Computed values

## monoclinic SrOBr (C2/m)
DFT-LDA results
remark: doubtful
hole mass (harmonic mean over directions): 1.871 m_e

## tetragonal Sr$_{2}$SH$_{2}$ (I4/mmm)
DFT-LDA results
remark: doubtful
hole mass (harmonic mean over directions): 1.353 m_e

## trigonal Rb$_{2}$LiIrBr$_{6}$ (P$\bar{3}$m1)
rev-vdW-DF2 results
hole mass (harmonic mean over directions): 2.029 m_e

## Sb3AlSe2S2Te2 (Cm)
DFT-LDA results
hole mass (harmonic mean over directions): 0.436 m_e

## rhombohedral BaSrPCl (R3m)
GLLB-SC results
remark: doubtful
hole mass (harmonic mean over directions): 1.256 m_e

## trigonal SiBiSe$_{3}$ (P$\bar{3}$1m)
TASK results
hole mass (harmonic mean over directions): 0.830 m_e

## trigonal CaZn$_{7}$O$_{8}$ (P3m1)
MN12-L results
hole mass (harmonic mean over directions): 0.557 m_e

## tetragonal CdPb$_{2}$SeTe$_{2}$ (I$\bar{4}$m2)
DFT-LDA results
remark: doubtful
hole mass (harmonic mean over directions): 0.617 m_e